InAl4P3As2 [Imm2], -2.4% equibiaxial strain in (001) by HSE06 -> calculated E_gap 1.95 eV